[r²SCAN+rVV10] Si(110):H, one H on each top Si atom, after substituting Cl for 9.6 H per nm², cell area 1.25 nm²: ⟨q_Bader⟩ before modification, surface Si sites taking up 1 added Cl = 0.67 e, average Bader charge on surface Si atoms with 1 added Cl, after surface modification = 0.74 e, mean Si–Si back-bond length before modification, for back bonds that stay intact, surface Si bonded to 1 of the added Cl = 2.346 Å, mean Si–Si back-bond length after modification, intact back bonds of surface Si bonded to 1 added Cl = 2.322 Å
[r²SCAN+rVV10] (111) surface of cubic bixbyite In₂O₃, initially clean, following adsorption of 0.6 HBr nm⁻², cell area 1.78 nm²: ⟨q_Bader⟩ before modification, surface In sites taking up 1 added Br = 1.90 e, average Bader charge on surface In atoms with 1 added Br, after surface modification = 1.91 e, mean d(In–O) of intact back bonds, pre-modification, surface In receiving 1 added Br = 2.152 Å, average backbond length to O after the modification for surface In bound to 1 of the added Br (intact backbonds only) = 2.183 Å
[r²SCAN+rVV10] OH-bearing a-Al₂O₃ + 7.2 HF(ads)/nm² in a rearranged geometry, cell area 1.11 nm² (remark: a rebuilt layer, which a real surface needn't reach; one patch of a glass that a learned potential made): mean Bader charge of lifted surface O bonded to 2 H from the added atoms, before modification = -1.72 e, mean Bader charge after the modification, lifted surface O bonded to 2 H of the added atoms = -1.20 e
[r²SCAN+rVV10] anatase-phase TiO₂(101) slab, bare at the start, after O → 2 F replacement at 3.4 O sites per nm², cell area 1.16 nm²: ⟨q_Bader⟩ before modification, surface Ti sites taking up 1 added F = 2.33 e, average Bader charge on surface Ti atoms with 1 added F, after surface modification = 2.38 e, mean d(Ti–O) of intact back bonds, pre-modification, surface Ti receiving 1 added F = 1.999 Å, average backbond length to O after the modification for surface Ti bound to 1 of the added F (intact backbonds only) = 1.936 Å